Computed values

formula  symmetry  case  functional  remark  result
reaction Ru(chd)(CO)3* → Ru(cyclo[CH2CHCHCHCHCH])(CO)3* + H* on Ru(10-15) precovered with 11.8 H per nm²  -  1.69 nm² cell, chd: 1,3-cyclohexadiene  RPBE//rev-vdW-DF2  it binds differently on the clean surface  coverage-induced shift of the transition-state energy from its clean-surface value, both relative to the gas phase 1.80 eV
amorphous In-Ga oxide (In:Ga = 1:1)  -  O atom (bonded to 1 In and 2 Ga; 3.07 Å from the defect) (the lower in coupling of 2 such) at interstitial H (charge -1; as H on metal; nearest metals Ga at 1.5 Å, In at 2.3 Å, Ga at 3.2 Å, In at 3.3 Å and Ga at 3.3 Å)  LAK on r2SCAN geometries  such values missed their lab check; a learned potential made the glass; usually not the lowest form at this charge  ¹⁷O NMR quadrupolar coupling parameter C_Q 4.40 MHz
pristine p(2×2)-reconstructed Si(100) with buckled dimers  -  C atom (in C5H5; bonded to H and 2 C; C-C 1.36 to 1.47 Å; one of 2 alike) of the adsorbed product of the step MgCp2 → Mg(C5H5)* + C5H5*, coverage = 0.85/nm2  PBEsol ΔSCF on r2SCAN+rVV10 geometries  its lab check passed, but had no case like this; the product may have lower forms; less sure, as electrons probably drifted into a level that the hole pulls down  C 1s BE (vs. E$_{vac}$ of the adsorbate-free surface, one-point calibration to experiment) 289.55 eV
short-circuited stack of SrO-terminated SrRuO$_{3}$(001) bottom electrode, tetragonal P4mm PbTiO$_{3}$ (001) film and Pt(001) top electrode  -  17 cation planes ending in TiO$_{2}$, cubic perovskite SrRuO$_{3}$ and fcc Pt electrodes coherently matched to the film, abrupt single-domain model, P pointing from the top interface toward the bottom after self-switching from the opposite polarity  PBEsol on r2SCAN+rVV10 geometries  the same calculation in HSE06 missed its lab check; carriers spilled into the film in r2SCAN+rVV10, so barriers and fields reflect a pinned band edge, not the interface  electron Schottky barrier height with polarization pointing away from the interface 0.58 eV; conduction-band offset from the electrode Fermi level (P toward the interface) -0.31 eV; hole Schottky barrier height with polarization pointing away from the interface 1.06 eV; E$_{F}$ − E$_{V}$ at the interface that the polarisation points towards 1.95 eV
amorphous gallium-zinc oxide (2:1 Ga:Zn)  -  Zn atom (bonded to 3 O and 1 H; to 4 O without the defect; 1.67 Å from the defect) at interstitial H (charge -1; as H on metal; nearest metals Zn at 1.6 Å, Zn at 1.7 Å, Zn at 2.8 Å, Ga at 3.0 Å and Zn at 3.1 Å)  r²SCAN  such values missed their lab check; a learned potential made the glass; usually not the lowest form at this charge; the sign means little, as η is near 1  ⁶⁷Zn quadrupole coupling constant (C_Q) -19.2 MHz; electric-field-gradient (EFG) asymmetry η 0.94
the aqueous equilibrium [Sn(C3H2O4)(H2O)2] ⇌ [Sn(C3H2O4)(OH)]⁻ + H2O + H⁺  -  ligand, in any protonation state: malonate  ωB97M-V/SMD//B3LYP-D4 with no outer waters and a literature proton hydration energy  this method missed its lab check; the method's mean absolute error on like measurements is 4.1 log units  pK_a at 25 °C 1.3; standard Gibbs energy of reaction (Δ$_{r}$G°) at 25 °C 7.6 kJ/mol
clean (001)-oriented monoclinic HfO$_{2}$ surface  -  C atom (in C2H5O; bonded to 2 H, O and C) of reacted Si(OEt)4 (split into C6H15O3Si (on Hf and O) and C2H5O (on Hf)), coverage = 0.95/nm2  r2SCAN+rVV10  the surface is metastable, as it has a lower form; other products may be lower  d(C–H) 1.09 Å; d(C–O) 1.42 Å; C–C bond length 1.51 Å; height h above the top non-H atom of the adsorbate-free slab 1.8 Å
amorphous gallium-zinc oxide (1:2 Ga:Zn)  -  O atom (bonded to 4 Zn; 2.87 Å from the defect) at an O vacancy (charge 0; the missing O was bonded to 4 Zn; nearest metals Zn at 1.4 Å, Zn at 1.4 Å, Zn at 1.7 Å, Zn at 3.1 Å and Zn at 3.4 Å)  LAK on r2SCAN geometries  such values missed their lab check; a learned potential made the glass  ¹⁷O NMR quadrupolar coupling parameter C_Q 1.87 MHz
V_O near the SiO$_{2}$/relaxed Si$_{0.25}$Ge$_{0.75}$(001) interface  -  5.4 Å into the amorphous SiO2 from interface 1, total charge 0, reaction: Si-Si + H2 → Si-H + H-Si  HISS  one path at one site in one model; not checked against measurements  E$_{IS}$ relative to neutral site + H$_{2}$(g) 0.17 eV; transition-state energy relative to the isolated neutral site and gas-phase H$_{2}$ 2.51 eV; E$_{FS}$ relative to neutral site + H$_{2}$(g) -1.07 eV
the reaction SiH2I* → SiH2* + I* on Si-terminated Mo5Si3(110)  -  -  harmonic transition-state theory on RPBE//rev-vdW-DF2  -  log10 of the rate constant of the forward reaction in s⁻¹ at 200 °C 6.8; log10 of the rate constant of the forward reaction in s⁻¹ at 300 °C 7.8; log10 of the rate constant of the forward reaction in s⁻¹ at 400 °C 8.5; log10 of the backward rate constant in site⁻¹ s⁻¹ at 300 °C and unit coverages 4.6
aluminum nitride (AlN)  -  H$_\text{i}$–Zn$_\text{Al}$ center, charge -1, spin 1/2, about Cs symmetry, nucleus: Al with 4 N at 1.84 to 1.91 Å, 3.9 Å from the atom with the most spin, mean of 2 alike  DD-PBE0 on HSE06 geometries  this charge is never the stable one; the isotropic part lacks core polarization  a$_{iso}$(²⁷Al) 38.5 MHz; b(²⁷Al) = (A$_{∥}$ − A$_{iso}$)/2 3.51 MHz
initially bare amorphous InGaZnO4, then modified (added HF: 7.7 per nm²)  -  recoil ejection of H2O from the surface, kick along the outward normal to the group H2O as a whole, which has 1 O-Zn bond to the surface and whose O lies 0.65 Å below the highest atom, 1.16 nm² cell at 0 K, one trajectory after a recoil of 1.765 eV  r2SCAN molecular dynamics  may be off, as the trajectory didn't conserve energy well; a learned potential made the glass  atomic-sphere magnetic moment of the H$_{2}$O group at t = 133.3 fs 0.00 μB; atomic-sphere magnetic moment of the H$_{2}$O group at t = 158.8 fs 0.00 μB
Rh_i in amorphous CaMgSi$_{2}$O$_{6}$  -  net charge -1, Fermi energy at midgap, cell average over ground-state sites  r²SCAN  not checked against measurements; a learned potential made the glass  insertion energy relative to bulk Rh 3.42 eV; solution energy (atomic Rh reference) -1.99 eV
4H-SiC  P63mc  Sc on Si's site next to a vacancy of C, 4H polytype, charge -2, spin 1/2, on the hexagonal site of C and the quasi-cubic site of Si, about Cs symmetry, nucleus: Si with 4 C at 1.85 to 1.89 Å, 5.25 Å from the atom with the most spin, mean of 2 alike  PBEsol on HSE06 geometries  -  spin density integrated over the atom's Voronoi cell 0.007 electrons
clean Si$_{0.5}$Ge$_{0.5}$(100) with the p(2×2) buckled-dimer reconstruction  -  one impact of a neutral 15 eV Ar atom, perpendicular impact aimed 0.1 Å from the highest Si atom, trajectory 0.10 Å from an Si 0.9 Å deep and 1.97 Å from an Ge 3.1 Å deep, slab temperature 0 K, depth increasing into the slab from zero at the host's highest atom, negative above it  r2SCAN molecular dynamics  one trajectory, not a mean  projectile KE after 61.9 fs 1.50 eV; projectile KE after 84.9 fs 1.85 eV; projectile KE after 126.9 fs 2.11 eV; projectile KE after 168.9 fs 1.77 eV; projectile KE after 210.9 fs 1.92 eV; projectile KE after 252.9 fs 1.99 eV
bare W(110)  -  band of the C-C stretch of CH bonded to two C and W (the 2nd highest in wavenumber of 3 such; one mode per cell) at the reacting site after the step aniline → NHPh* + H* (aniline dissociates at a bond to H), 1.1 nm² cell  rev-vdW-DF2  not checked against measurements; the product may have lower forms  infrared intensity per cell for polarization perpendicular to the surface 0.1 km/mol